First-principles data

We ran r²SCAN on Mn on Ru's site at the antiphase boundary on (112) in cubic RuAl (#221) (displacement vector 1/2[111̄], after lateral displacement from the ideal structure) and found that its QTAIM charge of Mn in the site adjacent to the fault plane is 0.27 e, its nearest-neighbor distance of Mn on the site nearest the fault plane is 2.496 Å, its manganese Bader net charge away from the fault (bulk-like site) is 0.10 e, its shortest bond length of Mn in the bulk-like region away from the fault is 2.655 Å and its ΔV_rel at a site remote from the fault plane is 1.5 Å^3.

When Mn on B's site at the intrinsic stacking fault on (111) in BN (F-43m) (charge -1) is calculated with r²SCAN, the QTAIM charge of Mn in the site adjacent to the fault plane is 1.32 e, the nearest-neighbor distance of Mn on the site nearest the fault plane is 1.854 Å, the manganese Bader net charge away from the fault (bulk-like site) is 1.30 e and the shortest bond length of Mn in the bulk-like region away from the fault is 1.848 Å.

We ran r²SCAN on Mn on Ru's site at the top of the slip by 1/3[1-100] on (0001) in hexagonal Ru (#194) (remark: this method probably overstates the magnetism) and found that its QTAIM charge of Mn in the site adjacent to the fault plane is 0.72 e, its nearest-neighbor distance of Mn on the site nearest the fault plane is 2.642 Å, its manganese Bader net charge away from the fault (bulk-like site) is 0.70 e, its shortest bond length of Mn in the bulk-like region away from the fault is 2.646 Å and its ΔV_rel at a site remote from the fault plane is -0.4 Å^3.

We ran r2SCAN+rVV10 on one Mn atom on free-standing monolayer h-BN with a single B vacancy, at 2% biaxial tension (where it lands) and found that its q_Bader(Mn) is 1.43 e, its Hirshfeld-partitioned spin magnetization on Mn is 3.62 μB, its total magnetic moment is 4 μB and its closest Mn–N distance is 1.80 Å.

When Mn migration by the interstitial mechanism in TiAlN2 (I41/amd) (an ordered alloy) is calculated with r²SCAN, the Bader charge on Mn at the saddle point is 0.30 e, the μ(Mn) at the transition state is 1.87 μB, the transition-state relaxation volume is 18.5 Å^3, the minimum Mn-N distance at the transition state is 1.83 Å, the minimum Mn-Al distance at the transition state is 1.99 Å and the minimum Mn-Ti distance at the transition state is 2.08 Å.

We ran r²SCAN on Mn on Cu's site at the top of the slip by 1/2[1-10] on (110) in cubic Cu (#225) and found that its QTAIM charge of Mn in the site adjacent to the fault plane is 0.71 e, its nearest-neighbor distance of Mn on the site nearest the fault plane is 2.38 Å, its manganese Bader net charge away from the fault (bulk-like site) is 0.70 e, its shortest bond length of Mn in the bulk-like region away from the fault is 2.558 Å and its ΔV_rel at a site remote from the fault plane is 3.4 Å^3.

We ran r2SCAN+rVV10 on a single Mn atom on free-standing graphene with a mono-H-terminated divacancy (4 rim atoms, one H each) (at the site where it adsorbs) and found that its q_Bader(Mn) is 0.65 e, its Hirshfeld-partitioned spin magnetization on Mn is 5.45 μB, its total magnetic moment is 5 μB and its closest Mn–C distance is 2.32 Å.

We ran r²SCAN on Mn on W's site at the top of the slip by 1/2[11-1] on (112) in cubic W (#229) and found that its QTAIM charge of Mn in the site adjacent to the fault plane is 0.28 e, its nearest-neighbor distance of Mn on the site nearest the fault plane is 2.675 Å, its manganese Bader net charge away from the fault (bulk-like site) is 0.36 e, its shortest bond length of Mn in the bulk-like region away from the fault is 2.744 Å and its ΔV_rel at a site remote from the fault plane is -2.2 Å^3.

When Mn on Ga's site at the inversion domain boundary of the type IDB* on (10-10) in hexagonal GaN (#186) (net charge -1 e) is calculated with r²SCAN, the QTAIM charge of Mn in the site adjacent to the fault plane is 1.30 e, the nearest-neighbor distance of Mn on the site nearest the fault plane is 2.039 Å, the manganese Bader net charge away from the fault (bulk-like site) is 1.31 e and the shortest bond length of Mn in the bulk-like region away from the fault is 2.062 Å.

When Mn on Ga's site at the antiphase boundary on (110) in cubic GaP (#216) (after a lateral shift from the ideal structure, charge state -1) is calculated with r2SCAN (VASP), the QTAIM charge of Mn in the site adjacent to the fault plane is 0.8 e, the distance from Mn on the site closest to the fault plane to its nearest P neighbor is 2.366 Å, the off-site shift Δr(Mn) at the site closest to the fault is 0.18 Å, the manganese Bader net charge away from the fault (bulk-like site) is 1.0 e, the smallest manganese–phosphorus separation well away from the fault is 2.394 Å and the off-site shift Δr(Mn) at a site remote from the fault is 0.00 Å.

We ran r2SCAN+rVV10 on one Mn atom on free-standing monolayer 1H-MoTe2 with one Te vacancy in the upper face (where it lands from above) and found that its q_Bader(Mn) is 0.49 e, its Hirshfeld-partitioned spin magnetization on Mn is 4.11 μB, its total magnetic moment is 3 μB and its closest Mn–Mo distance is 2.66 Å.

We ran r2SCAN+rVV10 on one Mn atom on free-standing monolayer 1H-MoSe2 with O in place of one Se of the upper face (where it lands from below) and found that its q_Bader(Mn) is 0.72 e, its Hirshfeld-partitioned spin magnetization on Mn is 5.31 μB, its total magnetic moment is 5 μB and its closest Mn–Se distance is 2.60 Å.

When Mn on Al's site at the coherent twin boundary on (111) in cubic Al₃Sc (#221) is calculated with r²SCAN, the QTAIM charge of Mn in the site adjacent to the fault plane is -0.43 e, the nearest-neighbor distance of Mn on the site nearest the fault plane is 2.739 Å, the manganese Bader net charge away from the fault (bulk-like site) is -0.37 e, the shortest bond length of Mn in the bulk-like region away from the fault is 2.831 Å and the ΔV_rel at a site remote from the fault plane is 0.8 Å^3.

We ran r²SCAN on vacancy-mediated migration of Mn in cubic HfN (#225) (substitutional on the N site, paired with V_N) and found that its QTAIM charge of Mn in the ground-state configuration is -1.94 e, its Mn magnetic moment in the lowest-energy configuration is 0.0 μB, its ground-state relaxation volume is 11.9 Å^3 and its shortest Mn-Hf distance in the lowest-energy state is 2.31 Å.

We ran r²SCAN on Mn on Zn's site at the coherent twin boundary on (111) in ZnSe (F-43m) (a rotation twin, charge 0) and found that its QTAIM charge of Mn in the site adjacent to the fault plane is 1.13 e, its nearest-neighbor distance of Mn on the site nearest the fault plane is 2.518 Å, its manganese Bader net charge away from the fault (bulk-like site) is 1.13 e, its shortest bond length of Mn in the bulk-like region away from the fault is 2.516 Å and its ΔV_rel at a site remote from the fault plane is 4.9 Å^3.

We ran rev-vdW-DF2 on one Mn atom on a free-standing 1H-TaS₂ sheet with an O impurity on one S site of the upper surface (as adsorbed, incident from above) and found that its q_Bader(Mn) is 1.00 e, its closest Mn–O distance is 1.93 Å, its closest Mn–S distance is 2.25 Å and its closest Mn–Ta distance is 2.82 Å.

When Mn on Mo's site at the top of the slip by 1/2[11-1] on (112) in cubic Mo (#229) is calculated with r²SCAN, the QTAIM charge of Mn in the site adjacent to the fault plane is 0.20 e, the nearest-neighbor distance of Mn on the site nearest the fault plane is 2.674 Å, the manganese Bader net charge away from the fault (bulk-like site) is 0.25 e, the shortest bond length of Mn in the bulk-like region away from the fault is 2.743 Å and the ΔV_rel at a site remote from the fault plane is -1.7 Å^3.

We ran r2SCAN+rVV10 on one Mn atom on free-standing monolayer 1H-WSe2 with two neighbouring empty Se columns (where it lands) and found that its q_Bader(Mn) is 0.54 e, its Hirshfeld-partitioned spin magnetization on Mn is 3.78 μB, its total magnetic moment is 3 μB, its closest Mn–W distance is 2.56 Å and its closest Mn–Se distance is 2.70 Å.

When vacancy-mediated migration of Mn in cubic ZrN (#225) (substitutional on the N site, paired with V_N) is calculated with r²SCAN, the QTAIM charge of Mn in the ground-state configuration is -1.79 e, the Mn magnetic moment in the lowest-energy configuration is 0.0 μB, the ground-state relaxation volume is 11.8 Å^3 and the shortest Mn-Zr distance in the lowest-energy state is 2.34 Å.

We ran r2SCAN+rVV10 on one Mn atom on free-standing pristine monolayer 1T-HfSe2 (where it lands) and found that its q_Bader(Mn) is 0.93 e, its Hirshfeld-partitioned spin magnetization on Mn is 4.06 μB, its total magnetic moment is 3 μB, its closest Mn–Se distance is 2.38 Å and its closest Mn–Hf distance is 3.14 Å.

We ran r²SCAN on Mn diffusing interstitially in cubic TiC (#225) and found that its QTAIM charge of Mn in the ground-state configuration is 0.66 e, its Mn magnetic moment in the lowest-energy configuration is 1.77 μB, its ground-state relaxation volume is 19.4 Å^3, its shortest Mn-C distance in the lowest-energy state is 1.86 Å and its shortest Mn-Ti distance in the lowest-energy state is 2.24 Å.

We ran r2SCAN+rVV10 on one Mn atom on free-standing monolayer GaS with one S vacancy in the upper face (where it lands from below) and found that its q_Bader(Mn) is 0.77 e, its Hirshfeld-partitioned spin magnetization on Mn is 5.49 μB, its total magnetic moment is 5 μB and its closest Mn–S distance is 2.60 Å.

When one manganese atom on an unsupported, defect-free monolayer of 1T-ZrS₂ (at the site where it adsorbs) is calculated with r2SCAN+rVV10, the q_Bader(Mn) is 1.05 e, the Hirshfeld-partitioned spin magnetization on Mn is 4.04 μB, the total magnetic moment is 3 μB, the closest Mn–S distance is 2.27 Å and the closest Mn–Zr distance is 3.11 Å.

When single Mn atom on free-standing ML 1T-HfS₂ with a top-bottom S vacancy pair at the shortest possible separation (at the site where it adsorbs) is calculated with r2SCAN+rVV10, the q_Bader(Mn) is 0.14 e, the Hirshfeld-partitioned spin magnetization on Mn is 3.90 μB, the total magnetic moment is 3 μB, the closest Mn–S distance is 2.33 Å and the closest Mn–Hf distance is 2.77 Å.

We ran r²SCAN on Mn on Ir's site at the intrinsic stacking fault on (111) in cubic Ir (#225) and found that its QTAIM charge of Mn in the site adjacent to the fault plane is 1.01 e, its nearest-neighbor distance of Mn on the site nearest the fault plane is 2.713 Å, its manganese Bader net charge away from the fault (bulk-like site) is 1.01 e, its shortest bond length of Mn in the bulk-like region away from the fault is 2.706 Å and its ΔV_rel at a site remote from the fault plane is -0.9 Å^3.

We ran r²SCAN on Mn on Ga's site at the coherent twin boundary on (111) in cubic GaSb (#216) (rotation twin, q = -1) and found that its QTAIM charge of Mn in the site adjacent to the fault plane is 0.76 e, its nearest-neighbor distance of Mn on the site nearest the fault plane is 2.681 Å, its manganese Bader net charge away from the fault (bulk-like site) is 0.76 e and its shortest bond length of Mn in the bulk-like region away from the fault is 2.677 Å.

When vacancy-mediated migration of Mn in cubic TiN (#225) (substitutional on the N site, paired with V_N) is calculated with r²SCAN, the Bader charge on Mn at the saddle point is -0.85 e, the μ(Mn) at the transition state is 0.0 μB, the transition-state relaxation volume is 14.6 Å^3, the minimum Mn-N distance at the transition state is 1.86 Å and the minimum Mn-Ti distance at the transition state is 2.17 Å.